Simulation summary

SrCu10O6 (strontium copper oxide) (Aea2, #41), temperature: 300 by r²SCAN+U => lattice thermal conductivity along the most conductive direction at 300 K (BTE, r2SCAN+U) 1.11 W/(m·K), directionally averaged isotopically pure lattice thermal conductivity κ_lat at 300 K from the Boltzmann transport equation with r²SCAN+U 0.97 W/(m·K), four-phonon contribution to the total scattering rate of heat-carrying phonons at 300 K (BTE, r2SCAN+U) 19.7 %, thermal-conductivity-weighted median phonon mean free path Λ_50 at 300 K (Boltzmann transport, r2SCAN with Hubbard U) 13.6 nm, a-axis lattice thermal conductivity κ_lat at 300 K (r2SCAN+U, phonon BTE) 0.96 W/(m·K), lattice thermal conductivity along the b axis at 300 K (BTE, r2SCAN+U) 0.84 W/(m·K)
RbCoMn2O6 (rubidium cobalt manganese oxide) (P-31m, #162), temperature: 300 by r²SCAN+U (remark: without scattering by spins) => lattice thermal conductivity along the most conductive direction at 300 K (BTE, r2SCAN+U) 38.48 W/(m·K), directionally averaged isotopically pure lattice thermal conductivity κ_lat at 300 K from the Boltzmann transport equation with r²SCAN+U 26.23 W/(m·K), a-axis lattice thermal conductivity κ_lat at 300 K (r2SCAN+U, phonon BTE) 38.48 W/(m·K), lattice thermal conductivity along the b axis at 300 K (BTE, r2SCAN+U) 38.48 W/(m·K), κ_ph ∥ c (300 K, BTE, r2SCAN with Hubbard U) 1.58 W/(m·K)
nickel(II) nitrate (Pa-3, #205), temperature: 300 by r²SCAN+U (remark: without scattering by spins) => lattice thermal conductivity along the most conductive direction at 300 K (BTE, r2SCAN+U) 2.03 W/(m·K), directionally averaged isotopically pure lattice thermal conductivity κ_lat at 300 K from the Boltzmann transport equation with r²SCAN+U 2.04 W/(m·K), a-axis lattice thermal conductivity κ_lat at 300 K (r2SCAN+U, phonon BTE) 2.03 W/(m·K), lattice thermal conductivity along the b axis at 300 K (BTE, r2SCAN+U) 2.03 W/(m·K), κ_ph ∥ c (300 K, BTE, r2SCAN with Hubbard U) 2.03 W/(m·K)
rock-salt nickel(II) oxide, temperature: 300 by r²SCAN+U (remark: without scattering by spins) => lattice thermal conductivity along the most conductive direction at 300 K (BTE, r2SCAN+U) 42.05 W/(m·K), directionally averaged isotopically pure lattice thermal conductivity κ_lat at 300 K from the Boltzmann transport equation with r²SCAN+U 43.74 W/(m·K), a-axis lattice thermal conductivity κ_lat at 300 K (r2SCAN+U, phonon BTE) 42.05 W/(m·K), lattice thermal conductivity along the b axis at 300 K (BTE, r2SCAN+U) 42.05 W/(m·K), κ_ph ∥ c (300 K, BTE, r2SCAN with Hubbard U) 42.05 W/(m·K) [observed: thermal conductivity 45 W/(m K) (298 K), thermal conductivity 0.4 W/(cm K) (273 K)]
Ca2CuNi2V3O12 (P21/c), temperature: 300 by r²SCAN+U (remark: without scattering by spins) => lattice thermal conductivity along the most conductive direction at 300 K (BTE, r2SCAN+U) 2.05 W/(m·K), directionally averaged isotopically pure lattice thermal conductivity κ_lat at 300 K from the Boltzmann transport equation with r²SCAN+U 1.87 W/(m·K), a-axis lattice thermal conductivity κ_lat at 300 K (r2SCAN+U, phonon BTE) 1.89 W/(m·K), lattice thermal conductivity along the b axis at 300 K (BTE, r2SCAN+U) 1.69 W/(m·K), κ_ph ∥ c (300 K, BTE, r2SCAN with Hubbard U) 2.05 W/(m·K)
ZnFeO2 (zinc iron oxide) (P42/mmc, #131), temperature: 300 by r²SCAN+U (remark: without scattering by spins) => lattice thermal conductivity along the most conductive direction at 300 K (BTE, r2SCAN+U) 26.92 W/(m·K), directionally averaged isotopically pure lattice thermal conductivity κ_lat at 300 K from the Boltzmann transport equation with r²SCAN+U 23.05 W/(m·K), a-axis lattice thermal conductivity κ_lat at 300 K (r2SCAN+U, phonon BTE) 26.92 W/(m·K), lattice thermal conductivity along the b axis at 300 K (BTE, r2SCAN+U) 26.92 W/(m·K), κ_ph ∥ c (300 K, BTE, r2SCAN with Hubbard U) 13.04 W/(m·K)
delafossite silver cobalt oxide (R-3m, #166), temperature: 300, grain: 50 by r²SCAN+U => lattice thermal conductivity along the most conductive direction at 300 K (BTE, r2SCAN+U) 98.19 W/(m·K), directionally averaged isotopically pure lattice thermal conductivity κ_lat at 300 K from the Boltzmann transport equation with r²SCAN+U 80.78 W/(m·K), four-phonon contribution to the total scattering rate of heat-carrying phonons at 300 K (BTE, r2SCAN+U) 10.0 %, thermal-conductivity-weighted median phonon mean free path Λ_50 at 300 K (Boltzmann transport, r2SCAN with Hubbard U) 101.3 nm, a-axis lattice thermal conductivity κ_lat at 300 K (r2SCAN+U, phonon BTE) 98.19 W/(m·K), lattice thermal conductivity along the b axis at 300 K (BTE, r2SCAN+U) 98.19 W/(m·K)
B2NiO6Sn (R-3, #148), temperature: 300 by r²SCAN+U (remark: without scattering by spins) => lattice thermal conductivity along the most conductive direction at 300 K (BTE, r2SCAN+U) 18.25 W/(m·K), directionally averaged isotopically pure lattice thermal conductivity κ_lat at 300 K from the Boltzmann transport equation with r²SCAN+U 17.76 W/(m·K), a-axis lattice thermal conductivity κ_lat at 300 K (r2SCAN+U, phonon BTE) 18.25 W/(m·K), lattice thermal conductivity along the b axis at 300 K (BTE, r2SCAN+U) 18.25 W/(m·K), κ_ph ∥ c (300 K, BTE, r2SCAN with Hubbard U) 14.59 W/(m·K)